First-principles data

* Cr₃SeI₇ in No. 156: r²SCAN+U+rVV10 nearest neighbours (Cr–Se) 2.52 Å, nearest neighbours (Cr–I) 2.73 Å
* sodium yttrium neptunium selenide Na₃Y₂NpSe₆ in No. 12: hybrid DFT (HSE06) computed least direct gap 2.14 eV
* Ni-Al compound NiAl₆ in No. 63: DFT (r2SCAN) electrons per atom (filled shells, Ni 3d) 8.9, band centre from the Fermi level (filled shells, Ni 3d) -3.02 eV, electrons per atom (filled shells, Al 3p) 2.1, band centre from the Fermi level (filled shells, Al 3p) -4.65 eV
* InZrS2 in P-3m1: DFT (r2SCAN) absorption of a small sphere in water (400 to 700 nm) 15 μm²/μm³, absorption of a small sphere in water (700 to 1350 nm) 13 μm²/μm³
* LaMg4Ga2 in P42/mnm: DFT (r2SCAN) plasma frequency 3.54 eV, rms Fermi velocity 4.53 ×10⁵ m/s, resistivity times mean free path 19.1 ×10⁻¹⁶ Ω m², lowest plasma frequency 3.45 eV, highest plasma frequency 3.72 eV, resistivity times mean free path along best axis 17.9 ×10⁻¹⁶ Ω m²
* Cs2CdMnCl6 in Fm-3m: r²SCAN+U+rVV10 net magnetic moment 0.00 μB/atom
* La-Au-In compound La₆AuIn in No. 139: DFT (r2SCAN) interband ε2 (0.5 eV) 85, interband ε2 (0.75 eV) 70, interband ε2 (1 eV) 52, interband ε2 (1.25 eV) 48, interband ε2 (1.5 eV) 37, interband ε2 (2 eV) 23
* SrCuPuSe4 in P21/m: DFT (r2SCAN) magnetisation 0.30 T, spin polarisation at Fermi level 79 %